First-principles data

At the HSE06 level, Pd migration by the interstitial mechanism in HfO2 in Pca21 (path: the lowest for long-range travel along one line, charge 0) (remark: not checked against measurements) shows a migration barrier of 0.86 eV, a migration volume (positive if pressure raises the barrier) of 3.0 Å³, a slope of the migration barrier with tensile biaxial strain in the (001) plane of -137 meV/% and a slope of the migration barrier with tensile strain under uniaxial stress along [100] of -80 meV/%.
According to PBEsol on r²SCAN geometries, Hf migration by the vacancy mechanism in TiSi2 in Fddd (on Ti's site, paired with a vacancy of Ti, axes a < b < c) (remark: not checked against measurements; an upper bound; activation energies built on it missed their lab check) has a migration barrier (along [011]) of 4.00 eV, a upper bound on the migration barrier (in all three dimensions) of 4.61 eV and a top of the highest hop in which the guest moves (above the lowest guest-vacancy pair) of 3.84 eV.
According to PBEsol on r²SCAN geometries, Ti migration by the vacancy mechanism in CoSi2 in Fm-3m (on Co's site, paired with a vacancy of Co) (remark: not checked against measurements; an upper bound; activation energies built on it missed their lab check) has a migration barrier (in all three dimensions) of 2.57 eV and a top of the highest hop in which the guest moves (above the lowest guest-vacancy pair) of 1.82 eV.
At the PBEsol level, diffusion of the pair of substitutional S and a vacancy on Ni sites along the Σ5 (310)[001] symmetric tilt grain boundary in CsCl-type NiAl (remark: not checked against measurements; a lower path may exist) shows a migration barrier (along [001]) of 1.35 eV, a migration barrier (along [1-30]) of 3.76 eV, a migration barrier in the easiest direction minus the bulk's of -1.35 eV and a migration barrier in the easiest direction minus the bulk's, plus the segregation energy of -3.50 eV.
At the RPBE level, diffusion of the Sc vacancy along the coincidence interface of Al3Sc(111) with Ta-terminated WC-type TaN(0001) (matched at 1:4 surface cells, rotated by 0°, TaN strained by -1.6% and -1.6%) (remark: the same calculation in r2SCAN missed its lab check; an idealized interface) shows a migration barrier (along [10-1]) of 3.03 eV, a migration barrier (along [-12-1]) of 3.03 eV, a migration barrier in the easiest direction minus the bulk's of -0.20 eV and a migration barrier in the easiest direction minus the bulk's, plus the segregation energy of 0.05 eV.
According to PBEsol, N_i diffusion in diamond (carbon) (path: the lowest for long-range travel, charge 0) has a migration barrier of 1.70 eV.
According to PBEsol, N migration by the vacancy mechanism in wurtzite ZnO in P63mc (path: the lowest for long-range travel within one plane, on O's site, paired with a vacancy of O, charge +1) (remark: not checked against measurements) has a migration barrier of 1.43 eV.
At the r²SCAN level, Al–vacancy pair on the Mo sublattice in monoclinic Al8Mo3 intermetallic in C2/m (angle between the a and c axes of 101°) (remark: this method missed its lab check on diffusion in compounds; a lower path may exist; uses lower magnetic states in which it wasn't relaxed) shows a migration barrier (along a) of 5.65 eV, an activation energy of diffusion, formation plus migration (along a, stoichiometric crystal at 300 °C) of 9.35 eV, a migration barrier counted from the lowest metastable state on its path (along a) of 5.07 eV, a migration barrier (along b) of 4.07 eV, an activation energy of diffusion, formation plus migration (along b, stoichiometric crystal at 300 °C) of 7.77 eV and a migration barrier counted from the lowest metastable state on its path (along b) of 3.35 eV.